We ran r2SCAN+rVV10 on antipolar orthorhombic (Pbca) HfO₂ co-doped with 3.12 cat.% Y and 3.12 cat.% V (σ = 0, single SQS configuration, Hf₃₀YVO₆₄) and found that its CN_eff(O) is 3.4 and its mean bond distance of O to its bonded neighbours is 2.122 Å.